Cu₂HgS₃SeSn (Cm) by HSE06 -> average electron effective mass 0.10 mₑ
Pt₇Rh₅ (C2/m), Al_Pt defect (next to 6 Pt and 6 Rh), sublattice concentration 1/21 by OFR2 (remark: doubtful: it includes the strain energy of another functional's geometry) -> substitution energy -2.5 eV
In₃Ni₂ (P3̄m1), (112̄0) surface plane, d_slab = 8.7 Å by SevenNet-0 (machine-learned potential) -> surface energy γ 0.6 J/m2
Sc₆Te₂Zn (P6̄2m), (101̄0) surface plane, d_slab = 20.0 Å by PBEsol -> surface energy γ 1.0 J/m2
Co₄Fe₆NiPt (P4mm) by PBEsol -> density of states N(E) averaged over approximately EF ± 0.4 eV 0.932 states/eV per atom, spin polarisation of the electronic states near the Fermi level -63.41 %, largest on-site spin moment 2.865 μ_B
Ca₄Cl₄O₃S (C2) by r2SCAN+D3(BJ) -> heat of formation -2.4 eV/atom
BaNi₄O₈ (R3̄m) by HSEsol -> largest on-site spin moment 1.674 μ_B
Mn₇N₂Pd (P4/mmm), Cl_N defect, sublattice concentration 1/8 by HSE03 -> largest on-site spin moment 4.151 μ_B
Ca4BiTe2Br (I4/mmm), (100) surface, 15.7 Å film by rev-vdW-DF2 (remark: doubtful: it includes the strain energy of another functional's geometry) -> surface energy γ 0.5 J/m2
In₄N₃P (Pm), As_N defect (site 2 of 3), sublattice concentration 1/12 by PBEsol+D3(BJ) -> theoretical HOMO-LUMO gap 0.000 eV
Ge₂Pt₃ (Cmcm), Ta_Ge defect (7-fold site), sublattice concentration 1/12 by optPBE-vdW -> density of states N(E) averaged over approximately EF ± 0.4 eV 0.382 states/eV per atom
FNaNiO₄S (C2/c), Ca_Na defect, sublattice concentration 1/4 by HLE16 (remark: not the ground state) -> net μ_spin per cell 7 μ_B, largest on-site spin moment 1.491 μ_B